TiAuCuZn [F-43m] / WC / near-Fermi-level density of states (DOS, window half-width ≈ 0.2 eV) 0.457 states/eV per atom / average Fermi velocity 3.914 10⁵ m/s
Sc2Co3Ga [R-3m], under 5 GPa pressure / HSE06 hybrid DFT / near-Fermi-level density of states (DOS, window half-width ≈ 0.2 eV) 0.448 states/eV per atom
Re3Se4Te2 [P-3m1] / HSE06 hybrid DFT / near-Fermi-level density of states (DOS, window half-width ≈ 0.2 eV) 0.606 states/eV per atom
NbCuNi6 [Cmmm], under biaxial strain of -3% in the (001) plane, other dimensions fixed / vdW-DF2 / near-Fermi-level density of states (DOS, window half-width ≈ 0.2 eV) 0.868 states/eV per atom
NbB (niobium monoboride) [Pnma] / LAK / near-Fermi-level density of states (DOS, window half-width ≈ 0.2 eV) 0.207 states/eV per atom
Hf2SnN MAX phase [P63/mmc] / MS-B86bl / near-Fermi-level density of states (DOS, window half-width ≈ 0.2 eV) 0.371 states/eV per atom
Ca2MgY [P4mm] / DFT (PBEsol) / near-Fermi-level density of states (DOS, window half-width ≈ 0.2 eV) 1.424 states/eV per atom / average Fermi velocity 1.876 10⁵ m/s / Hill-averaged shear modulus GH 13.27 GPa / VRH-averaged elastic modulus E 33.92 GPa / elastic stiffness coefficient c11 38.68 GPa / elastic stiffness coefficient c12 15.86 GPa
InAuO2 [P6_3/mmc] / rev-vdW-DF2 / near-Fermi-level density of states (DOS, window half-width ≈ 0.2 eV) 0.185 states/eV per atom
SnAs (tin monoarsenide) [P6_3/mmc] / AM05 / near-Fermi-level density of states (DOS, window half-width ≈ 0.2 eV) 0.273 states/eV per atom
Ti2Zn [P63/mmc] / DFT-LDA / near-Fermi-level density of states (DOS, window half-width ≈ 0.2 eV) 1.651 states/eV per atom
CaMgIn [P4/nmm], under 3 GPa pressure / DFT (PBEsol) / near-Fermi-level density of states (DOS, window half-width ≈ 0.2 eV) 0.411 states/eV per atom
CrSnO2 [P6_3/mmc], -0.75% isotropic strain within the (11-20) plane / TASK / near-Fermi-level density of states (DOS, window half-width ≈ 0.2 eV) 0.096 states/eV per atom / spin polarization near the Fermi level 8.87 % / largest single-site spin moment (m_max) 3.144 μ_B
SnGe2C [R3m] / v2-sregTM / near-Fermi-level density of states (DOS, window half-width ≈ 0.2 eV) 0.056 states/eV per atom
L12 TiAl3 [Pm-3m], +4.5% shear strain between [110] and [001] / DFT (PBEsol) / near-Fermi-level density of states (DOS, window half-width ≈ 0.2 eV) 0.592 states/eV per atom / average Fermi velocity 5.080 10⁵ m/s / ΔE vs. the undeformed cell 8.191 meV per atom / shearing stress (τ) 3.819 GPa
HfNb2CN2 [I4mm] / optPBE-vdW / near-Fermi-level density of states (DOS, window half-width ≈ 0.2 eV) 0.313 states/eV per atom
CaNiSi2 [R-3m] / optB86b-vdW / near-Fermi-level density of states (DOS, window half-width ≈ 0.2 eV) 0.297 states/eV per atom / average Fermi velocity 6.943 10⁵ m/s
Ta2NbC2Si [I4mm] / r2SCAN+SOC / near-Fermi-level density of states (DOS, window half-width ≈ 0.2 eV) 0.230 states/eV per atom
ordered TaW0.5Mo0.5P2 [P3m1] / MS-PBEl / near-Fermi-level density of states (DOS, window half-width ≈ 0.2 eV) 0.413 states/eV per atom
ordered Ba0.5Sr0.5F [R-3m], -1.5% isotropic strain within the (0001) plane / r2SCAN+SOC / near-Fermi-level density of states (DOS, window half-width ≈ 0.2 eV) 0.258 states/eV per atom / average Fermi velocity 2.667 10⁵ m/s / ΔE vs. the undeformed cell 2.955 meV per atom / average in-plane stress (σxx + σyy)/2 (tensile > 0) -1.134 GPa
LaAu2Zn2 [I4/mmm], +1.5% strain applied along the [001] axis / HISS+SOC / near-Fermi-level density of states (DOS, window half-width ≈ 0.2 eV) 0.463 states/eV per atom / ΔE vs. the undeformed cell 0.825 meV per atom / uniaxial stress σ (positive in tension) 0.823 GPa
CrB-type yttrium monosilicide / DFT-LDA / near-Fermi-level density of states (DOS, window half-width ≈ 0.2 eV) 0.528 states/eV per atom / average Fermi velocity 4.321 10⁵ m/s
CuSc2O [R3m] / DFT-LDA / near-Fermi-level density of states (DOS, window half-width ≈ 0.2 eV) 0.787 states/eV per atom / average Fermi velocity 2.365 10⁵ m/s
SrPd2SiAs [I4mm], constrained to the SrPd2SiP lattice / DFT-LDA / near-Fermi-level density of states (DOS, window half-width ≈ 0.2 eV) 0.435 states/eV per atom
Ag2Rh3Zn [P4/mmm], constrained to the Ag2Cu3Zn lattice / LAK / near-Fermi-level density of states (DOS, window half-width ≈ 0.2 eV) 0.963 states/eV per atom / spin polarization near the Fermi level -48.92 % / largest single-site spin moment (m_max) 0.965 μ_B
RhAl2In [I-4m2] / SCAN / near-Fermi-level density of states (DOS, window half-width ≈ 0.2 eV) 0.538 states/eV per atom / average Fermi velocity 4.039 10⁵ m/s
Nb5Ga [P2/m], -0.75% uniaxial strain along [100] / DFT (PBEsol) (remark: doubtful: it relaxed to a cell whose proportions differ from the given one's by over 8%) / near-Fermi-level density of states (DOS, window half-width ≈ 0.2 eV) 0.859 states/eV per atom / ΔE vs. the undeformed cell 0.490 meV per atom / uniaxial stress σ (positive in tension) -1.004 GPa
WPt2 [Immm], under biaxial strain of +3% in the (001) plane, other dimensions fixed / r2SCAN+D3(BJ)-ATM / near-Fermi-level density of states (DOS, window half-width ≈ 0.2 eV) 0.563 states/eV per atom / average Fermi velocity 5.501 10⁵ m/s / ΔE vs. the undeformed cell 58.78 meV per atom / average in-plane stress (σxx + σyy)/2 (tensile > 0) 19.15 GPa
Ta2Ge [I4/mmm] / BEEF-vdW / near-Fermi-level density of states (DOS, window half-width ≈ 0.2 eV) 0.476 states/eV per atom / average Fermi velocity 5.286 10⁵ m/s / unscreened plasma energy averaged over polarisation directions 4.738 eV / unscreened plasma energy in the basal plane 4.451 eV / ħω_p,c 5.266 eV / direction-averaged ρλ 13.32 10⁻¹⁶ Ω m²
ScHf5 [P-62m] / LAK / near-Fermi-level density of states (DOS, window half-width ≈ 0.2 eV) 0.588 states/eV per atom
2H-metallic silver, +4.5% shear deformation between [0001] and [11-20] / r2SCAN+SOC / near-Fermi-level density of states (DOS, window half-width ≈ 0.2 eV) 0.267 states/eV per atom / average Fermi velocity 14.01 10⁵ m/s / ΔE vs. the undeformed cell 2.444 meV per atom / shearing stress (τ) 1.117 GPa
Fe2AlSi [P4/mmm], -2.4% biaxial strain in the (100) plane / MS-B86bl / near-Fermi-level density of states (DOS, window half-width ≈ 0.2 eV) 0.757 states/eV per atom / average Fermi velocity 2.923 10⁵ m/s / ΔE vs. the undeformed cell 16.32 meV per atom / average in-plane stress (σxx + σyy)/2 (tensile > 0) -10.67 GPa
Ti4Mo [C2/m] / vdW-DF-C09 / near-Fermi-level density of states (DOS, window half-width ≈ 0.2 eV) 1.375 states/eV per atom